Calculated properties

DFT (PBEsol) gives the Ag-Al compound Ag₅Al₂ [I4/mmm] (at 5 GPa) an electronic DOS in a window of about ±0.2 eV centered on the Fermi energy of 0.226 states/eV per atom.
DFT (r2SCAN) predicts that the Ru-Ni compound Ru₈Ni [I4/mmm] has an electronic DOS in a window of about ±0.2 eV centered on the Fermi energy of 1.007 states/eV per atom.
r2SCAN+rVV10 gives ZnSiS [P3m1] an electronic DOS in a window of about ±0.2 eV centered on the Fermi energy of 0.285 states/eV per atom and an average electron speed at the Fermi level of 9.028 10⁵ m/s.
BEEF-vdW predicts that Nb2IrGe2 [P4/mbm] has an electronic DOS in a window of about ±0.2 eV centered on the Fermi energy of 0.877 states/eV per atom.
DFT (r2SCAN) predicts that the Ag-Li compound Ag₈Li [P3̄m1] (-0.75% uniaxial strain along [0001]) has an electronic DOS in a window of about ±0.2 eV centered on the Fermi energy of 0.265 states/eV per atom, a strain energy of 0.429 meV atom⁻¹ and a uniaxial stress σ (positive in tension) of -0.893 GPa.
optPBE-vdW predicts that SnHg2ZnTe4 [R3m] has an electronic DOS in a window of about ±0.2 eV centered on the Fermi energy of 0.308 states/eV per atom.
GAM gives the mercury gallium selenide HgGaSe₂ [I4/mcm] (at 4 GPa) an electronic DOS in a window of about ±0.2 eV centered on the Fermi energy of 0.462 states/eV per atom.
DFT (PBEsol) predicts that the La-Ru-Al-Ga compound La₄Ru₄AlGa [C2] has an electronic DOS in a window of about ±0.2 eV centered on the Fermi energy of 0.596 states/eV per atom.
DFT (PBEsol) predicts that the copper indium gallium telluride CuInGaTe₄ [P222] has an electronic DOS in a window of about ±0.2 eV centered on the Fermi energy of 0.552 states/eV per atom.
LAK gives Ti₃ZrSi₃Ge [Pm] (+5.4% shear strain between [100] and [010]) an electronic DOS in a window of about ±0.2 eV centered on the Fermi energy of 0.357 states/eV per atom.
In experiments on Fe0.5Ni0.5 (alloy, Fm-3m), the ordered moment is 2.6 μB (for Fe, neutron diffraction and magnetometry). DFT (r2SCAN) predicts that FeNi [R-3m] has an electronic DOS in a window of about ±0.2 eV centered on the Fermi energy of 0.929 states/eV per atom, an average electron speed at the Fermi level of 3.588 10⁵ m/s, a spin polarisation in the vicinity of the Fermi level of -71.05 % and a maximum atom-resolved spin moment of 2.840 μ_B.
hybrid DFT (HSE06) predicts that B5P2NSb2 [R3m] has an electronic DOS in a window of about ±0.2 eV centered on the Fermi energy of 0.044 states/eV per atom.
DFT (LDA) predicts that Ti6RhCu [I4/mmm] has an electronic DOS in a window of about ±0.2 eV centered on the Fermi energy of 0.992 states/eV per atom.
DFT (r2SCAN) predicts that PbCu₂Hf₂SiAs₂ [P4̄m2] has an electronic DOS in a window of about ±0.2 eV centered on the Fermi energy of 0.121 states/eV per atom, a modulus of rigidity (Hill average) of 64.47 GPa, an E_VRH of 164.2 GPa, an elastic stiffness c11 of 220.2 GPa, an elastic stiffness c12 of 81.75 GPa and an elastic stiffness c13 of 79.53 GPa.
DFT (r2SCAN) gives the Y-Cu-Sn compound YCu₂Sn₂ [P4/nmm] (+1% biaxial strain in the (001) plane) (remark: doubtful) an electronic DOS in a window of about ±0.2 eV centered on the Fermi energy of 0.294 states/eV per atom.
rev-vdW-DF2 predicts that the Hf-Mo compound Hf₄Mo [R3̄m] has an electronic DOS in a window of about ±0.2 eV centered on the Fermi energy of 0.859 states/eV per atom.
LDA+SOC predicts that the Pt-Co-Cu compound Pt₄CoCu₅ [C2/m] has an electronic DOS in a window of about ±0.2 eV centered on the Fermi energy of 0.947 states/eV per atom, a maximum atom-resolved spin moment of 1.762 μ_B and a largest single-atom μ_orb (magnitude) of 0.054 μ_B.
DFT (PBEsol) gives Ga₂GeO [I4̄2d] (remark: doubtful: the average over energy may be far from the value at the Fermi level itself, and can even change the other way) an electronic DOS in a window of about ±0.2 eV centered on the Fermi energy of 0.083 states/eV per atom.
DFT (PBEsol) gives inverse Heusler CoFe₂Ge an electronic DOS in a window of about ±0.2 eV centered on the Fermi energy of 0.479 states/eV per atom, an average electron speed at the Fermi level of 3.780 10⁵ m/s, a spin polarisation in the vicinity of the Fermi level of 28.84 %, a modulus of rigidity (Hill average) of 86.91 GPa, an E_VRH of 231.1 GPa and an elastic stiffness c11 of 284.8 GPa.
BLYP predicts that TaGe [Immm] has an electronic DOS in a window of about ±0.2 eV centered on the Fermi energy of 0.239 states/eV per atom and an average electron speed at the Fermi level of 3.907 10⁵ m/s.
DFT (LDA) gives WNi3 [P63/mmc] an electronic DOS in a window of about ±0.2 eV centered on the Fermi energy of 0.971 states/eV per atom.
mBEEF predicts that the copper telluride Cu₂Te [Cmcm] (-2% biaxial strain in the (010) plane) has an electronic DOS in a window of about ±0.2 eV centered on the Fermi energy of 0.432 states/eV per atom.
DFT (PBEsol) predicts that 1T-PdSe₂ [P3̄m1] (-1.2% uniaxial strain along [0001]) has an electronic DOS in a window of about ±0.2 eV centered on the Fermi energy of 0.407 states/eV per atom, an average electron speed at the Fermi level of 5.740 10⁵ m/s, a strain energy of 0.516 meV atom⁻¹ and a uniaxial stress σ (positive in tension) of -0.725 GPa.
hybrid DFT (HSE06) predicts that Mo2NiCuAl6 [Amm2] has an electronic DOS in a window of about ±0.2 eV centered on the Fermi energy of 0.299 states/eV per atom.